{"compound": "Rh2CoNiTi4", "space_group": "P4/mmm", "method": "DFT (PBEsol)", "DOS within ~0.4 eV of E_F [states/eV per atom]": 1.187, "spin polarization near E_F [%]": 3.63, "largest atomic spin magnetic moment [μB]": 0.887}
{"compound": "LiLaIn6", "space_group": "P4/mmm", "system": "neutral In vacancy (next to 8 In and 4 La), 32-atom cell", "method": "DFT (PBEsol)", "DOS within ~0.4 eV of E_F [states/eV per atom]": 0.480}
{"compound": "Li2Mg4PtNi", "space_group": "R-3m", "system": "neutral antisite Pt on the Mg sublattice (next to 4 Li, 1 Ni and 3 Pt), 32-atom cell", "method": "DFT-LDA", "DOS within ~0.4 eV of E_F [states/eV per atom]": 0.410}
{"compound": "Zr2SeTe3", "space_group": "P3m1", "method": "PBE+D3(BJ)", "DOS within ~0.4 eV of E_F [states/eV per atom]": 0.481}
{"compound": "InBP2", "space_group": "R3m", "system": "neutral In vacancy, 28-atom cell", "method": "DFT-LDA", "DOS within ~0.4 eV of E_F [states/eV per atom]": 0.171}
{"compound": "NbMo3S8", "space_group": "Pmm2", "system": "neutral antisite Nb on the Mo sublattice (site 3 of 3), 24-atom cell", "method": "r2SCAN meta-GGA", "remark": "doubtful", "DOS within ~0.4 eV of E_F [states/eV per atom]": 0.346}
{"compound": "Ta3Te4S2", "system": "isolated sheet", "method": "DFT (PBE)", "DOS within ~0.4 eV of E_F [states/eV per atom]": 0.515}
{"compound": "hcp Ni", "space_group": "P63/mmc", "system": "Cu substituting for Ni, 6.25% Cu", "method": "RPBE", "DOS within ~0.4 eV of E_F [states/eV per atom]": 1.558, "spin polarization near E_F [%]": -70.19, "total spin moment m_s of the cell [μB]": 9.119, "largest atomic spin magnetic moment [μB]": 0.632}